monoclinic zirconia in P2₁/c, No. 14, Ru_Zr defect, charge +2, spin 1, about C1 symmetry, nucleus: O with 1 Ru at 2.03 Å and 3 Zr at 2.23 to 2.40 Å, 2.03 Å from the atom with the most spin | r2SCAN on HSE06 geometries (remark: the ground state is unsure; in a test radical the isotropic part was over 25% off the all-electron value) | Fermi contact hyperfine coupling a_iso of ¹⁷O -8.49 MHz | ¹⁷O dipolar hyperfine coupling T (A∥ = a_iso + 2T) 5.14 MHz
HfZrO₄ (HZO) in Pc, No. 7, C_O–Mg_Hf complex, polar orthorhombic phase, Hf and Zr in alternate (001) planes, charge -1, spin 1/2, on the O site with 2 Hf and 1 Zr at a mean 2.11 Å, about C1 symmetry, nucleus: O with 1 C at 1.40 Å, 1 Mg at 2.01 Å and 1 Zr at 2.14 Å, 1.4 Å from the atom with the most spin | r2SCAN on HSE06 geometries (remark: in a test radical the isotropic part was over 25% off the all-electron value) | Fermi contact hyperfine coupling a_iso of ¹⁷O -25.8 MHz | ¹⁷O dipolar hyperfine coupling T (A∥ = a_iso + 2T) -19.5 MHz
theta-alumina, Hf_Al–Mg_Al complex, charge +1, spin 1/2, on the Al site with 6 O at a mean 1.93 Å and the Al site with 6 O at a mean 1.93 Å, about C1 symmetry, nucleus: O with 2 Al at 1.83 to 1.96 Å and 1 Mg at 2.08 Å, with the most spin | r2SCAN on HSE06 geometries (remark: HSE06, which gave the structure, may spread the hole too far; in a test radical the isotropic part was over 25% off the all-electron value) | Fermi contact hyperfine coupling a_iso of ¹⁷O -70.0 MHz | ¹⁷O dipolar hyperfine coupling T (A∥ = a_iso + 2T) -88.0 MHz
MgO (magnesium oxide), Na_Mg–V_Mg complex, charge -1, spin 1, about C2v symmetry, nucleus: O with 4 Mg at 2.02 to 2.17 Å and 1 Na at 2.25 Å, with the most spin, mean of 2 alike | DD-PBE0 on HSE06 geometries | Fermi contact hyperfine coupling a_iso of ¹⁷O -23.2 MHz | ¹⁷O dipolar hyperfine coupling T (A∥ = a_iso + 2T) -62.7 MHz | ¹⁷O quadrupole coupling constant -16.4 MHz | atomic spin population (Voronoi partitioning) 0.854 electrons
ZrSiO4 in I41/amd, P on Si's site, charge -2, spin 1/2, about C1 symmetry, nucleus: O with 1 Si at 1.67 Å and 2 Zr at 2.12 to 2.14 Å, 2.72 Å from the atom with the most spin | PBEsol on HSE06 geometries (remark: this charge is never the stable one) | Fermi contact hyperfine coupling a_iso of ¹⁷O -15.1 MHz | ¹⁷O dipolar hyperfine coupling T (A∥ = a_iso + 2T) -1.53 MHz | ¹⁷O quadrupole coupling constant -2.16 MHz | atomic spin population (Voronoi partitioning) 0.012 electrons
monoclinic hafnium oxide in P2₁/c, No. 14, C_O–W_Hf complex, charge +1, spin 1/2, on the O site with 4 Hf at a mean 2.20 Å, about C1 symmetry, nucleus: O with 3 Hf at 2.15 to 2.27 Å, 1 W at 2.20 Å, 1 C at 2.44 Å and 1 O at 2.44 Å, 2.44 Å from the atom with the most spin | DD-PBE0 on HSE06 geometries (remark: this charge is never the stable one) | Fermi contact hyperfine coupling a_iso of ¹⁷O -43.0 MHz | ¹⁷O dipolar hyperfine coupling T (A∥ = a_iso + 2T) -15.7 MHz | ¹⁷O quadrupole coupling constant -2.84 MHz | atomic spin population (Voronoi partitioning) 0.096 electrons
cubic yttrium oxide, Al_Y–V_O complex, charge -1, spin 1/2, on the Y site with 6 O at a mean 2.28 Å, about C1 symmetry, nucleus: O with 1 Al at 1.80 Å and 3 Y at 2.30 to 2.39 Å, 4.39 Å from the atom with the most spin | PBEsol on HSE06 geometries | Fermi contact hyperfine coupling a_iso of ¹⁷O -10.1 MHz | ¹⁷O dipolar hyperfine coupling T (A∥ = a_iso + 2T) -3.36 MHz | atomic spin population (Voronoi partitioning) 0.024 electrons
ZnO (zinc oxide), Cu_Zn–In_Zn complex, charge +1, spin 1/2, about C1 symmetry, nucleus: O with 1 Cu at 1.93 Å and 3 Zn at 1.98 to 1.99 Å, 1.93 Å from the atom with the most spin | DD-PBE0 on HSE06 geometries | Fermi contact hyperfine coupling a_iso of ¹⁷O -36.8 MHz | ¹⁷O dipolar hyperfine coupling T (A∥ = a_iso + 2T) -15.0 MHz | ¹⁷O quadrupole coupling constant -1.75 MHz | atomic spin population (Voronoi partitioning) 0.083 electrons